Computed values

r²SCAN+D4 gives hexagonal ScHS [P-6m2, hexagonal] a m_e* of 0.87 m₀.

r²SCAN+D4 gives orthorhombic Zr2N2IBr [Pmm2, orthorhombic] a m_e* of 0.50 m₀.